Calculated properties

Mg2AgAlTe4 (I-42m), Ti substituting for Al, 1 in 5 by HSE06 => calculated electronic gap between occupied and empty levels 2.260 eV, net spin magnetic moment per cell 1 μB, largest on-site spin moment 0.976 μB
GaCoRuV (F-43m, No. 216) by r²SCAN => average volume per atom 13 A^3/atom
Y2CaO2(100) surface (I4/mmm, No. 139), slab thickness = 7.8 Å by LDA (remark: doubtful) => electronic density of states near the Fermi level (within about 0.2 eV) 0.725 states/eV per atom
RuAsTe (P21/c), (001) surface, 5.9 Å film by r²SCAN => E_surf 1.0 J m-2
HgP2 (P-3m1, No. 164), neutral P vacancy defect, P-rich case, periodic cell with 27 atoms by PET-MAD-S 1.6 (machine-learned potential) (remark: doubtful: it includes the strain energy of another functional's geometry) => E_f 1.9 eV
ZnRhRuTi, slab cut parallel to the (110) plane, around 9 Å in thickness by vdW-DF-cx => electronic density of states near the Fermi level (within about 0.2 eV) 0.627 states/eV per atom
In5AgCa2 (I4/mmm, No. 139), neutral native In interstitial, 32-atom simulation cell, with respect to the elemental phases by PET-OMat-S (machine-learned potential) => E_f -0.5 eV
ScSe2(001) surface (C2/m, No. 12), slab thickness = 10.4 Å by r2SCAN+rVV10 => E_surf 0.5 J m-2
CuAgRuO4 (Imma, No. 74) by r2SCAN+rVV10 => electronic density of states near the Fermi level (within about 0.4 eV) 0.234 states/eV per atom, spin polarisation of the electronic states near the Fermi level -10.73 %, largest on-site spin moment 1.598 μB
Al8CoHf2 (Cmmm, No. 65), Sn incorporated on the Al sublattice (site 1 of 3), 1 out of 24 by MACE-MPA-0 (machine-learned potential) => substitution energy 0.9 eV
Cu4Sr2GeAs3 (P-4m2, No. 115), neutral N in an interstitial position, 30-atom simulation cell, with respect to the elemental phases by optB88-vdW (remark: doubtful: it includes the strain energy of another functional's geometry) => E_f 0.9 eV
Ca2NBr(11-20) surface (R-3m, No. 166), slab thickness = 3.7 Å by PBEsol => calculated lowest direct bandgap 1.108 eV
WGe2 (I4/mmm, No. 139), Sb incorporated on the W sublattice, 1 out of 9 by r²SCAN => substitution energy 4.2 eV
Pt5Cu6Zn (Immm), (001) surface, 5.7 Å film by PBEsol => electronic density of states near the Fermi level (within about 0.2 eV) 0.584 states/eV per atom
In2ZnTi (P4/mmm, No. 123), Au incorporated on the Zn sublattice, 1 out of 8 by r²SCAN => substitution energy -0.6 eV
Cs4Cl3Br (Pm-3m) by RS-DDH => calculated maximum gap around the Fermi energy 7.685 eV, calculated electronic gap between occupied and empty levels 7.685 eV
α-MoNiO4, Ga incorporated on the Ni sublattice (site 1 of 2), 1 out of 4 by PBEsol => calculated maximum gap around the Fermi energy 0.808 eV, calculated electronic gap between occupied and empty levels 0.000 eV; vs experiment: undoped MoNiO4 (C2/m): band gap = 2.0 eV
YSc4AlN6 (Pm), Sn substituting for Sc (site 4 of 4), 1 in 16 by HLE16 => calculated maximum gap around the Fermi energy 0.856 eV, calculated electronic gap between occupied and empty levels 0.000 eV
calcium titanate-type Al2MgO4, Ni incorporated on the Mg sublattice, 1 out of 6 by HSE06 => cell length a 2.776 Å, cell length b 9.171 Å, lattice constant c 9.381 Å, change in cell volume per atom 0.492 %
Cr2V (I4/mmm, No. 139) by r²SCAN => E_f 0.1 eV atom⁻¹
CaPdAs2 (P21/m) by optB88-vdW => electronic density of states near the Fermi level (within about 0.4 eV) 0.350 states/eV per atom
NbAsTe (C2/m, No. 12), Mo incorporated on the Nb sublattice, 1 out of 10 by PBEsol => substitution energy 1.3 eV
VHfS2Se2 (Cm, No. 8), two-dimensional (2D) nanosheet, 2-layer by r2SCAN+D3(BJ)-ATM => cleavage energy 0.3 J m-2
ordered MgIn0.75Ga0.25 (P4/mmm, No. 123) by r2SCAN+rVV10 => electronic density of states near the Fermi level (within about 0.2 eV) 0.337 states/eV per atom